r2SCAN+rVV10 predicts that ordered Ge$_{0.5}$Si$_{0.5}$As$_{0.5}$P$_{0.5}$ [P3m1] has a mean Bader basin volume V$_{Bader}$ of Ge of 19.1 Å^3, a mean Bader basin volume V$_{Bader}$ of Si of 12.5 Å^3, a mean Bader basin volume V$_{Bader}$ of As of 27.5 Å^3 and a mean Bader basin volume V$_{Bader}$ of P of 30.5 Å^3.